First-principles data

Q: What does PET-OMat-S (machine-learned potential) give for Ni substituting for Au in yuanjiangite (AuSn) (substitution level 1/16)?
A: The substitution energy is 0.22 eV.

Q: What does DFT-HSE06 give for Ag2GaAl6 (100) (space group C2/m, No. 12) (d_slab = 8.5 Å)?
A: The computed band gap is 0.00 eV.

Task: estimate the DFT-r2SCAN result for the (100) surface of LaCoAl (space group Pbcm) (11.1 Å film).
Answer: computed band gap 0.00 eV

Q: What does DFT-r2SCAN give for Ag3Cu (0001) (space group P63/mmc, No. 194) (d_slab = 9.1 Å)?
A: The work function is 4.47 eV.

Task: estimate the DFT-HSE06 result for a neutral Sn-on-Nb antisite (14-fold site) in Nb4Sn3 (space group I4/mmm, No. 139) (calculated in a cell of 35 atoms).
Answer: density of states within about 0.4 eV of the Fermi level 0.387 states/eV per atom

Q: What does r2SCAN+D3(BJ)-ATM give for a neutral Ga-site vacancy (site 2 of 2) in HgGa2Se3Te (space group P1, No. 1) (calculated in a cell of 35 atoms)?
A: The computed widest gap near the Fermi level is 0.519 eV and the computed gap between filled and empty levels is 0.519 eV.

Task: estimate the DFT-HSE06 result for Ga2Al5N7 (space group C2/m).
Answer: computed band gap 4.49 eV

Q: What does DFT-r2SCAN give for the (100) surface of LaZn2GaAl (space group Imm2) (10.5 Å film)?
A: The computed band gap is 0.00 eV.

Q: What does DFT-HSE06 give for NbMoW4CN5 (space group Pm, No. 6)?
A: The computed band gap is 0.00 eV.

Task: estimate the HSEsol result for SrFeB (100) (space group P4/nmm, No. 129) (d_slab = 3.7 Å) (remark: doubtful).
Answer: net moment 0.56 μB/atom

Task: estimate the DFT (LDA) result for Cu substituting for Zn (site 3 of 4) in Cd3Zn4O7 (space group Cm, No. 8) (substitution level 1/12) (remark: doubtful).
Answer: net spin moment of the cell 0.000 μB and largest spin moment on one atom 0.000 μB

Q: What does DFT-PBEsol give for ordered Ba0.5Sr0.5Al (100) (space group Cmcm, No. 63) (d_slab = 9.0 Å)?
A: The density of states within about 0.2 eV of the Fermi level is 1.225 states/eV per atom.

Task: estimate the rev-vdW-DF2 result for Ni substituting for Co in WCo (space group P63/mmc, No. 194) (substitution level 1/18).
Answer: density of states within about 0.4 eV of the Fermi level 0.954 states/eV per atom

Task: estimate the DFT-HSE06 result for P substituting for Te (site 2 of 3) in ordered Mg0.5Cd0.5Se0.25Te0.75 (space group C2, No. 5) (substitution level 1/12).
Answer: computed widest gap near the Fermi level 1.829 eV and computed gap between filled and empty levels 0.000 eV

Q: What does DFT-HSE06 give for a sheet of CoSBr (space group C2/m) (2 layers)?
A: The electron affinity is 4.49 eV.

Q: What does DFT-HSE06 give for a neutral interstitial F atom in Al6P2As3Sb (space group Pmm2, No. 25) (calculated in a cell of 24 atoms)?
A: The computed widest gap near the Fermi level is 0.797 eV and the computed gap between filled and empty levels is 0.000 eV.

Q: What does PET-OMat-S (machine-learned potential) give for MnFeCo2 (space group P4/mmm, No. 123)?
A: The bulk modulus is 159 GPa.

Q: What does DFT-r2SCAN give for Pt substituting for Cu in wurtzite-stannite copper zinc germanium sulfide (space group Pmn21, No. 31) (substitution level 1/8)?
A: The substitution energy is 1.66 eV.

Task: estimate the BEEF-vdW result for HfTi3Bi2P2 (space group P3m1).
Answer: density of states within about 0.2 eV of the Fermi level 0.396 states/eV per atom

Q: What does r2SCAN+SOC give for S substituting for P in In3NP2 (space group Imm2, No. 44) (substitution level 1/10) (remark: doubtful: it includes the strain energy of another functional's geometry)?
A: The substitution energy is -0.48 eV.

Task: estimate the rev-vdW-DF2 result for a sheet of Sn4PtS10 (space group C2/m) (1 layer).
Answer: ionization energy 6.59 eV

Q: What does DFT-HSE06 give for Nb3Si5C8 (space group P3m1, No. 156) (remark: doubtful: it includes the strain energy of another functional's geometry)?
A: The energy of formation is 0.03 eV/atom.

Task: estimate the DFT-r2SCAN result for ordered In0.5Al0.5As0.5Sb0.5 (space group Pm, No. 6).
Answer: lattice constant a 7.502 Å, lattice constant b 4.338 Å and lattice constant c 10.62 Å

Q: What does DFT-r2SCAN give for SrMg2As2 (10-11) (space group P-3m1, No. 164) (d_slab = 10.1 Å)?
A: The ionization energy is 3.96 eV.